DFT results

InGa3Al4As8 (space group Cm), Ge substituting for As (site 5 of 8), 1 in 24 | r²SCAN+D3(BJ)+SOC (remark: doubtful: it includes the strain energy of another functional's geometry) | energy of substitution 2.02 eV
Cd$_{10}$SSe$_{5}$Te$_{4}$ (space group P1), point defect $\mathrm{As_{Te}}$ (site 1 of 4), site fraction 1/8 | PBEsol+D3 (remark: doubtful: it includes the strain energy of another functional's geometry) | energy of substitution 1.09 eV
Mg$_{3}$Nb$_{6}$O$_{11}$ (space group P$\bar{3}$m1), point defect $\mathrm{Mo_{Nb}}$, site fraction 1/12 | GGA-PBEsol (remark: doubtful) | energy of substitution 1.34 eV
InMg$_{2}$NbRh$_{4}$ (space group P4/mmm), point defect $\mathrm{Al_{In}}$, site fraction 1/4 | HSE | energy of substitution -1.02 eV
mitrofanovite Pt$_{3}$Te$_{4}$, point defect $\mathrm{Y_{Pt}}$ (next to 6 Te), site fraction 1/21 | HSE (remark: doubtful) | energy of substitution -0.75 eV
W3Mo (space group Fm-3m), Ta substituting for W (next to 8 W), 1 in 24 | r²SCAN (remark: doubtful) | energy of substitution -0.44 eV
SnGe11 (space group R3), N substituting for Ge (site 2 of 7), 1 in 44 | DFT-LDA (remark: doubtful: it includes the strain energy of another functional's geometry) | energy of substitution 1.73 eV
InMg$_{3}$Rh$_{3}$ (space group R$\bar{3}$m), point defect $\mathrm{Cu_{Rh}}$, site fraction 1/12 | GGA-PBEsol | energy of substitution 0.81 eV
Cu$_{2}$SnTe$_{3}$ (space group Cm), point defect $\mathrm{I_{Te}}$ (next to 3 Cu and 1 Sn), site fraction 1/15 | mBEEF (remark: doubtful: it includes the strain energy of another functional's geometry) | energy of substitution 0.43 eV
zircon-type LuO$_{4}$V (space group I4$_{1}$/amd), point defect $\mathrm{Au_{V}}$, site fraction 1/8 | r²SCAN+rVV10 | energy of substitution 12.66 eV
Sn5Ge3Si4 (space group Pm), Ga substituting for Si (next to 2 Ge and 2 Si), 1 in 8 | r²SCAN+SOC | energy of substitution -0.33 eV
Sr6PdNi (space group P-31c), Pt substituting for Pd, 1 in 4 | GGA-PBEsol | energy of substitution -0.67 eV
Ge$_{2}$LaRu$_{2}$Sr (space group P4mm), point defect $\mathrm{Hf_{La}}$, site fraction 1/4 | SevenNet-l3i5 (machine-learned potential) | energy of substitution 0.83 eV
Hf$_{2}$NbS$_{3}$Te$_{3}$ (space group P3m1), point defect $\mathrm{Sb_{Te}}$ (site 2 of 3), site fraction 1/12 | OFR2 (remark: doubtful: it includes the strain energy of another functional's geometry) | energy of substitution 1.22 eV
CoCuPdPt (space group P4mm), point defect $\mathrm{Fe_{Co}}$, site fraction 1/8 | r²SCAN+rVV10 (remark: doubtful: it includes the strain energy of another functional's geometry) | energy of substitution -0.71 eV
La2YNi2B2N3 (space group I4/mmm), O substituting for N (next to 1 B), 1 in 15 | r²SCAN | energy of substitution -2.41 eV
Zr2N2S (space group P-3m1), P substituting for N, 1 in 12 | GGA-PBEsol | energy of substitution 3.99 eV
Ag$_{2}$CdS$_{2}$Se$_{2}$Si (space group C2), point defect $\mathrm{Mg_{Ag}}$, site fraction 1/8 | optB88-vdW (remark: doubtful: it includes the strain energy of another functional's geometry) | energy of substitution -1.20 eV
In$_{3}$N$_{6}$Sc$_{2}$Y (space group Pmmm), point defect $\mathrm{C_{N}}$ (next to 2 In and 4 Sc), site fraction 1/12 | r²SCAN | energy of substitution 3.68 eV
breyite (CaSiO3) (space group P-1), Sb substituting for Si (site 1 of 3), 1 in 6 | GGA-PBEsol | energy of substitution 6.60 eV
Sn3SeTe2 (space group P-3m1), P substituting for Se, 1 in 4 | HSE (remark: doubtful: it includes the strain energy of another functional's geometry) | energy of substitution 1.19 eV
YCuS2 (space group P212121), Sb substituting for S (site 1 of 2), 1 in 16 | r²SCAN+D3(BJ) (remark: doubtful: it includes the strain energy of another functional's geometry) | energy of substitution 3.70 eV
chalcopyrite CdP$_{2}$Si, point defect $\mathrm{Se_{Cd}}$, site fraction 1/10 | HSE | energy of substitution 2.36 eV
NbSe$_{2}$ (space group P6$_{3}$/mmc), point defect $\mathrm{Ir_{Nb}}$ (site 2 of 2), site fraction 1/12 | r²SCAN+D3(BJ) (remark: doubtful) | energy of substitution 2.23 eV